Simulation summary

silver aluminum disulfide (space group P3m1) by LDA (remark: doubtful: it includes the strain energy of another functional's geometry) → energy relative to the R-3m phase 10.28 meV atom⁻¹
AuAlS2 (space group Pccm) by LDA (remark: doubtful: it includes the strain energy of another functional's geometry) → energy relative to the R-3m phase 82.22 meV atom⁻¹
ScAuS2 (space group P3m1) by rSCAN (remark: doubtful: it includes the strain energy of another functional's geometry) → energy relative to the R-3m phase 145.3 meV atom⁻¹
Ba2STe (space group P4/mmm) by r2SCAN → energy relative to the R-3m phase 59.44 meV atom⁻¹
AgAlO2 (space group I-42d) by r²SCAN+D4 → energy relative to the R-3m phase 99.45 meV atom⁻¹
diyttrium carbide (space group Cmcm) by PET-OMAD-S (machine-learned potential) → energy relative to the R-3m phase 60.64 meV atom⁻¹
AgRhS2 (space group P3m1) by LDA (remark: doubtful: it includes the strain energy of another functional's geometry) → energy relative to the R-3m phase 72.97 meV atom⁻¹
Mg2SSe (space group P-4m2) by LDA → energy relative to the R-3m phase 64.76 meV atom⁻¹
silicon phosphide (space group R3m) by RPA@r²SCAN → energy relative to the R-3m phase 2.15 meV atom⁻¹
Ca2SeTe (space group P4/mmm) by rSCAN → energy relative to the R-3m phase 27.64 meV atom⁻¹